DFT-PBEsol predicts that monoclinic W7Mo5 in C2/m has an elastic Debye temperature of 405.3 K. GAM gives tetragonal Sr2PdNi3Sn4 in P-4m2 a density of states within about 0.4 eV of the Fermi level of 0.612 states/eV per atom. OFR2 predicts that ZrTi2Fe3 in P4/mmm (remark: doubtful: it includes the strain energy of another functional's geometry) has a formation energy of -0.31 eV per atom. r2SCAN+SOC gives a neutral F vacancy in Fr2HgF6 in Fm-3m (36-atom cell, from the pure elements) a formation energy of 0.60 eV. PBEsol+DMFT gives N_i^{0} in rhombohedral CrTi2NbN4 in R3m (32-atom cell) a largest lasting moment of a d shell in the paramagnet of 2.490 μB and a largest instantaneous moment of a d shell of 2.820 μB. DFT-r2SCAN gives Hg_Ga (5-fold site) in orthorhombic La2Pt4Ga3Si in C222 (1 in 9) a substitution energy of 1.32 eV. DFT-HSE06 predicts that Hf_Zr in tetragonal ZrIr5P in P4/mmm (1 in 4) has a substitution energy of -0.12 eV. DFT-r2SCAN gives Sn_In (site 1 of 3) in monoclinic In6GaSb7 in C2/m (1 in 18) a density of states within about 0.4 eV of the Fermi level of 0.562 states/eV per atom. DFT-r2SCAN gives the (100) surface of RbHS in Cmcm (7.3 Å film) an electron affinity of 0.97 eV. HISS predicts that the (11-20) surface of YNi4Ga2Al in R-3m (6.0 Å film) has a density of states within about 0.2 eV of the Fermi level of 0.409 states/eV per atom. DFT-HSE06 gives trigonal MnNi3Ga2(10-10) surface in P-3m1 (7.0 Å film) (remark: doubtful: it includes the strain energy of another functional's geometry) a surface energy of 1.67 J/m². DFT-PBEsol predicts that a neutral N interstitial in SrPdRhGe2 in P4/nmm (30-atom cell, from the pure elements) (remark: doubtful) has a formation energy of 0.82 eV.